Simulation summary

| crystal | system | functional | Bader charge of the reacting W atom at the transition state [e] | Bader charge of the reacting Hf atom at the transition state [e] | Bader charge of the reacting Cl atom at the transition state [e] |
|---|---|---|---|---|---|
| clean (110) surface of tungsten | reaction HfCl4 → HfCl3* + Cl* at a full inhibitor layer of N,N-dimethylaniline (bound by PhNMe2 → C8H10N* + ½ H2; 2.0 per nm²), slab cell with a surface area of 1.48 nm² | r2SCAN+rVV10 | 0.19 | 2.33 | -0.69 |